Computed values

Within DD-PBE0, PtS2Cl2 (space group C2/m) (+2.4% uniaxial strain along [010]) is found to have a computed electronic band gap of 1.03 eV.

Within SOGGA, delafossite CuInO2 (space group R-3m) is found to have a computed electronic band gap of 0.36 eV.

Within HSEsol, TaSi2C3 (space group P3m1, #156) (-1% [0001] uniaxial strain) is found to have a computed electronic band gap of 0.00 eV.

ZrAuIn (space group F-43m, #216) was studied in HSE06, where its computed electronic band gap equals 0.70 eV.

Within r²SCAN+D3(BJ), aluminum telluride (space group Cc, #9) is found to have a computed electronic band gap of 1.83 eV. When Al2Te3 (phase not stated) is measured, the band gap is 2.5 eV.

Within AK13, Al5BN6 (space group P31m, #157) (uniaxial ε_[0001] = +3%, ε_⊥ = 0) is found to have a computed electronic band gap of 5.51 eV.

Ga2STe2 (space group Imm2, #44) (under 2 GPa) was studied in HSE12, where its computed electronic band gap equals 2.40 eV.

SnGe8Pb3 (space group Pmm2, #25) (under 1.5 GPa) was studied in HSE06, where its computed electronic band gap equals 0.00 eV.

Cs2LiBiBr6 (space group Fm-3m, #225) was studied in GW (G₀W₀@r²SCAN), where its computed electronic band gap equals 4.76 eV.

Na2GeSeTe (space group P21/m, #11) was studied in PBEsol, where its computed electronic band gap equals 0.81 eV.

ordered Sr0.5Ca0.5YAu2Zn2 (space group C2/m, #12) was studied in HSE06, where its computed electronic band gap equals 0.00 eV.

CsC2O2 (space group C2/m, #12) (+2.4% [010] uniaxial strain) was studied in MS1 (remark: doubtful: it relaxed to a cell whose proportions differ from the given one's by over 8%), where its computed electronic band gap equals 3.37 eV.